crystal, space group, case, functional, result
Heusler AlRu2Nb, -, +1.5% uniaxial deformation along [111], HISS, lowest q = 0 optical phonon frequency ν_opt (minus sign if imaginary) 213.1 cm^-1
In3PtLa, "I4mm, #107", -, DFT-PBEsol, lowest q = 0 optical phonon frequency ν_opt (minus sign if imaginary) 32.87 cm^-1
In2CuZr, "P4/mmm, #123", -, MACE-MPA-0 (machine-learned potential), lowest q = 0 optical phonon frequency ν_opt (minus sign if imaginary) 41.79 cm^-1
Zn3HgBe2Te6, "P3m1, #156", -, DFT-r2SCAN, lowest q = 0 optical phonon frequency ν_opt (minus sign if imaginary) 19.16 cm^-1
Pt3Cd, Pm-3m, "+1.6% biaxial strain in the (001) plane, other dimensions held", GAM, lowest q = 0 optical phonon frequency ν_opt (minus sign if imaginary) 112.5 cm^-1
Ga6PAs3Sb2, "P3m1, #156", -, DFT-PBEsol, "lowest q = 0 optical phonon frequency ν_opt (minus sign if imaginary) 32.95 cm^-1; lattice thermal conductivity at 300 K, averaged over x, y and z 16.32 W/m·K; lattice thermal conductivity perpendicular to the c axis at 300 K 19.20 W/m·K; average κL at 300 K (isotopically pure) 16.61 W/m·K"
In2GeBr2I2, "C2/m, #12", constrained to the In2SnBr2I2 lattice, DFT-r2SCAN, "lowest q = 0 optical phonon frequency ν_opt (minus sign if imaginary) -112.6 cm^-1; relative permittivity εr (electronic contribution, averaged over directions) 6.391; n_avg (long-wavelength limit, mean over directions) 2.528"
Sn4Ni3, "C2/m, #12", at 20 GPa, DFT-PBEsol, lowest q = 0 optical phonon frequency ν_opt (minus sign if imaginary) 113.1 cm^-1